Calculated properties

* LaRhSn2 (R-3m, rhombohedral), Co substitutional on Rh (CoRh), 1 in 8: GGA-PBEsol average DOS within approximately ±0.4 eV of the Fermi level 0.557 states/eV per atom
* Zr5Pb3Se (P63/mcm, hexagonal): MS1 average DOS within approximately ±0.4 eV of the Fermi level 0.487 states/eV per atom
* Nb3HfV2GeSi2 (Amm2, orthorhombic): optPBE-vdW average DOS within approximately ±0.4 eV of the Fermi level 0.813 states/eV per atom, spin polarisation in the vicinity of the Fermi level 7.07 %, maximum atom-resolved spin moment 0.719 Bohr magnetons
* Nb5Si3 (I4/mcm): OFR2 average DOS within approximately ±0.4 eV of the Fermi level 0.414 states/eV per atom